Calculated properties

According to DFT (LDA), a neutral iron antisite on the cobalt site in iron cobalt boride Fe3CoB2 (#42) (under +1.6% of biaxial strain in the (010) plane ({110} on the underlying tetragonal axes), 24-atom cell, from the pure elements) has a formation energy E_f of -0.07 eV.
According to PET-OMat-S (machine-learned potential), intermetallic FeCoNi (1 0 0) (#44) (3.7 Å film) has a γ_surf of 2.37 J/m².
At the DFT-PBEsol level, Cs2Ag4Cl4IBr (Pm) shows a cell volume per atom of 31.0 Å3/atom.
At the DFT-PBE level, an atomically thin sheet of Zr2SeS3 shows an average electron effective mass of 0.39 m_e.
At the SevenNet-0 (machine-learned potential) level, rutile VO2 (1 0 0) (6.9 Å film) shows a γ_surf of 0.67 J/m².
According to PET-MAD-S 1.6+D3(BJ) (machine-learned potential), MoSeTe (C2/m) has a cell volume per atom of 23.1 Å3/atom.
According to DFT-PBE, molybdenum incorporated on the tungsten sublattice in TiWCS (#187) (1 in 8) (remark: doubtful: it includes the strain energy of another functional's geometry) has an energy of substitution of -0.50 eV.
According to DFT-PBE, the (11-20) surface of InGaSe3 (R3c) (6.8 Å film) has an electron affinity (EA) of 5.02 eV.